When a free-standing (111) film of 5 cation layers cut from polar orthorhombic (Pca21) ZrO2 (polar axis c, with 4 × (O replaced by 2 F) on each face per 46 Å² cell) is calculated with PBEsol on r2SCAN+rVV10 geometries (remark: not checked against measurements), the vacuum level at the polarization's positive face minus that at its negative face is -0.34 eV.